We ran DFT-PBE on orthorhombic NpCoSi2 (Cmcm) and found that its net magnetic moment is 0.0 μB per atom. When RbAuS2 (P4/mbm) is calculated with DFT-r2SCAN, the net magnetic moment is 0.0 μB per atom. We ran DFT-PBE on Tb3NbO7 (Amm2) (remark: 4f moments left out) and found that its net magnetic moment is 0.0 μB per atom. We ran DFT-r2SCAN on orthorhombic Li12O5(O2) (Pmmm) and found that its net magnetic moment is 0.0 μB per atom. When cubic Sm3Pd3Sb4 (I-43d) is calculated with DFT-r2SCAN (remark: 4f moments left out), the net magnetic moment is 0.0 μB per atom. When CsTaN2 (I-42d) is calculated with HSEsol, the net magnetic moment is 0.0 μB per atom. When trigonal IrPt8B (P-31m) is calculated with DFT-PBE, the net magnetic moment is 0.0 μB per atom. We ran DFT-PBE on tetragonal BaRhAsF (P4/nmm) and found that its net magnetic moment is 0.0 μB per atom. We ran DFT-PBE on double perovskite Cs2NaSbCl6 (Fm-3m) and found that its net magnetic moment is 0.0 μB per atom. We ran DFT-r2SCAN on tetragonal MnOs2B2 (P4/mbm) and found that its net magnetic moment is 0.0 μB per atom. We ran PBE0 on tetragonal lithium tetrafluoroborate (I-4) and found that its net magnetic moment is 0.0 μB per atom. We ran DFT-r2SCAN on orthorhombic LaVO2N (Pna21) and found that its net magnetic moment is 0.0 μB per atom. When AlH2(BH4) (Pban) is calculated with r²SCAN+D4, the net magnetic moment is 0.0 μB per atom. We ran DFT-r2SCAN on rhombohedral NiPdO2 (R-3m) and found that its net magnetic moment is 0.0 μB per atom. When tetragonal NaLi2MnP2 (I-42d) is calculated with DFT-r2SCAN, the net magnetic moment is 0.7 μB per atom. We ran DFT-r2SCAN on LiAlF4 (Cmcm) and found that its net magnetic moment is 0.0 μB per atom. When K2TiIrO6 (Fm-3m) is calculated with DFT-r2SCAN, the net magnetic moment is 0.0 μB per atom. When Ti2MnGa (P4/mmm) is calculated with DFT-r2SCAN, the net magnetic moment is 0.0 μB per atom. We ran DFT-PBE on rhombohedral NaUN2 (R-3m) and found that its net magnetic moment is 0.2 μB per atom. We ran DFT-r2SCAN on orthorhombic Mn2BeB2 (Immm) and found that its net magnetic moment is 0.8 μB per atom. When tetragonal Bi3O4Br (P4/mmm) is calculated with r²SCAN+rVV10, the net magnetic moment is 0.0 μB per atom. When tetragonal SrCa2H4Te (P4mm) is calculated with DFT-r2SCAN, the net magnetic moment is 0.0 μB per atom. We ran r²SCAN+rVV10 on orthorhombic PbAlF5 (Cmmm) and found that its net magnetic moment is 0.0 μB per atom. When rhombohedral sodium cuprate(III) (R-3m) is calculated with DFT-r2SCAN, the net magnetic moment is 0.0 μB per atom.